Calculated properties

SevenNet-l3i5 (machine-learned potential) gives SrNiAgSi (R3m) a polycrystalline shear modulus in the Voigt-Reuss-Hill approximation of 28.38 GPa, a modulus of elasticity (Hill average) of 74.11 GPa, an elastic tensor component C11 of 125.8 GPa, an elastic tensor component C12 of 54.39 GPa, an elastic tensor component C13 of 41.17 GPa and an elastic tensor component C33 of 73.63 GPa.
Stillinger-Weber (force field) gives Zn₃HgSe₃Te (P3m1) a polycrystalline shear modulus in the Voigt-Reuss-Hill approximation of 24.63 GPa, a modulus of elasticity (Hill average) of 65.78 GPa, an elastic tensor component C11 of 109.9 GPa, an elastic tensor component C12 of 54.32 GPa, an elastic tensor component C13 of 45.79 GPa and an elastic tensor component C33 of 92.77 GPa.
SevenNet-0 (machine-learned potential) predicts that Li3BiO4 (I-43m) (on the lattice of Li3NbO4) has a polycrystalline shear modulus in the Voigt-Reuss-Hill approximation of 42.54 GPa, a modulus of elasticity (Hill average) of 112.9 GPa, an elastic tensor component C11 of 149.8 GPa, an elastic tensor component C12 of 87.93 GPa, an elastic tensor component C44 of 52.68 GPa and a Poisson's ratio (Voigt–Reuss–Hill average) of 0.327.
PET-OMat-S (machine-learned potential) gives PdPt₂NiSi₄ (Pm) a polycrystalline shear modulus in the Voigt-Reuss-Hill approximation of 60.64 GPa, a modulus of elasticity (Hill average) of 161.7 GPa, a Poisson's ratio (Voigt–Reuss–Hill average) of 0.334, a vL (polycrystal) of 5.037 km/s, a transverse sound velocity vt of the polycrystalline aggregate of 2.517 km/s and a Debye temperature derived from elastic moduli of 344.9 K.